Computed values

Mo(PF3)3 adsorbate on Mo(110) by r2SCAN+rVV10//rev-vdW-DF2 (remark: the same calculation in rev-vdW-DF2 missed its lab check) => reaction energy to form it from solid molybdenum and gaseous HF, PH3 and H2 -8.39 eV
EtCOOH adsorbed on amorphous SiO2 with 4.1 F per nm², coverage 0.69 per nm², intact by ωB97M-V//r2SCAN+rVV10 (remark: not checked against measurements; one small patch, and a learned potential made the glass; the surface is metastable, as it has a lower form) => energy of adsorption, negative when adsorption is favorable -0.78 eV